DFT results

Within PET-OMat-S (machine-learned potential), tetragonal Co₂MoNb₂Ti₂W (No. 99) (1 + 1 superlattice) is found to have a formation energy per atom of -0.12 eV per atom.
Lu2BiO2 (I4/mmm) was studied in GGA-PBEsol, where its formation energy per atom equals -2.70 eV per atom.
tetragonal Ca₄Ge₂LaLuN₂ (No. 123) (2 + 2 superlattice) was studied in r²SCAN, where its formation energy per atom equals -1.08 eV per atom.
BaSrAu2P2 (I-4m2) (1 + 1 superlattice) was studied in GGA-PBEsol, where its formation energy per atom equals -0.86 eV per atom.